Computed values

According to r2SCAN+rVV10, one Sn adatom at the triangular-microfaceted B step of the Cu(111) surface has a nearest-neighbour distance to Cu at the foot of the step of 2.64 angstrom, a Bader atomic charge at the step foot of 0.28 e and an unsigned Hirshfeld atomic spin moment at the foot of the step of 0.00 μB.